Calculated properties

EtI adsorbed on Si(100)-(2×1), with one Cl on each dimer atom, molecularly adsorbed at 0.85 per nm² / r2SCAN+rVV10 / shortest nonbonded I···Cl distance between adsorbate I and surface Cl: 3.78 Å / largest change in d(I–C) from the free to the adsorbed molecule: 0.003 Å / largest Δd(C-C) on adsorption: -0.001 Å / largest change in d(C–H) from the free to the adsorbed molecule: 0.001 Å